- AlZn16Na2 (R3m): DFT-r2SCAN mean Al 2p3/2 core-level shift due to screening -0.15 eV
- Pt2HfCa (Fm-3m): DFT-r2SCAN enthalpy of formation -0.94 eV atom⁻¹
- Li4Co3Fe(PO4)4 (Pm), temperature: 300, mass of: Li, mass: 1.0: Boltzmann equation in PET-OMat, on a structure that the potential relaxed and DFT didn't, with Li's mass set to 1 (remark: without scattering by spins) mean phonon thermal conductivity at room temperature from ML-potential Boltzmann transport with mass substitution on one element 3.20 W m⁻¹ K⁻¹, maximum directional κ_lat at room temperature from the phonon BTE with an ML potential and an artificial mass for one element 3.83 W m⁻¹ K⁻¹, lattice thermal conductivity along the least conductive direction at room temperature (BTE, machine-learned potential, atomic mass of one element changed) 2.42 W m⁻¹ K⁻¹, κ_lat anisotropy (max/min) at room temperature from the phonon BTE using an ML potential, with mass substitution on one element 1.58, isotopically pure κ_lat at room temperature (orientational average, phonon BTE, machine-learned force field, mass substitution on one element) 3.21 W m⁻¹ K⁻¹, κ_lat(300 K) along the a axis from the BTE with MLIP force constants and mass substitution on one element 3.36 W m⁻¹ K⁻¹
- alpha-BaZn2As2 (Pnma), (012) surface: DFT-r2SCAN surface energy σ 0.67 J m⁻²